{"formula": "K2NiF4-type Sr2MnO4", "case": "-2% uniaxial strain along [110]", "xc": "DFT-PBEsol", "mean electron mass [m_e]": 0.38}
{"formula": "ordered Cd0.5Zn0.5Se0.5Te0.5", "sg": "#6", "case": "-1% biaxial strain in the (001) plane", "xc": "PBEsol+D3", "mean electron mass [m_e]": 0.07}
{"formula": "Al2MoO6", "sg": "#162", "xc": "vdW-DF-C09", "mean electron mass [m_e]": 1.66}
{"formula": "cubic KTaO3", "case": "-1.5% uniaxial strain along [111]", "xc": "rVV10", "remark": "doubtful: the result may have an error that comes from the set-up or the analysis", "mean electron mass [m_e]": 0.42, "measured": "unstrained KTaO3 (perovskite, Pm-3m): electron mass = 0.8 m_e (density-of-states, Seebeck coefficient)"}
{"formula": "Mo4SeTe7", "sg": "Pm", "xc": "optB88-vdW", "mean electron mass [m_e]": 0.88}
{"formula": "ordered GeS0.5Te0.5", "sg": "#8", "case": "+2% biaxial strain in the (001) plane", "xc": "DFT-r2SCAN", "remark": "doubtful: the gap is so narrow that the bands may be inverted", "mean electron mass [m_e]": 0.25}
{"formula": "InAsOF5", "sg": "#12", "xc": "DFT-PBEsol", "mean electron mass [m_e]": 0.48}
{"formula": "Y2ScInN4", "sg": "Cm", "xc": "DFT (LDA)", "mean electron mass [m_e]": 0.37}
{"formula": "ordered KCl0.5Br0.5", "sg": "#166", "case": "+0.5% biaxial strain in the (0001) plane", "xc": "AM05", "mean electron mass [m_e]": 0.42}
{"formula": "MgTi2P2O10", "sg": "P21/c", "xc": "DFT-PBEsol", "remark": "doubtful", "mean electron mass [m_e]": 3.25}
{"formula": "HfSiO4", "sg": "#65", "xc": "DFT-PBEsol", "mean electron mass [m_e]": 0.50}
{"formula": "Ga2GeSiO7", "sg": "#8", "xc": "DFT (LDA)", "mean electron mass [m_e]": 0.32}